DFT results

Gd2MgIrO6 in P21/c, interstitial He
functional: r2SCAN
change of the cell's net moment with one He atom added: 0.00 μB

MgRuO₄ in P2/c, interstitial He atom
functional: r2SCAN
change of the cell's net moment with one He atom added: 0.00 μB

Sc₃FeC₄ in Immm, interstitial He atom
functional: r2SCAN
change of the cell's net moment with one He atom added: 0.86 μB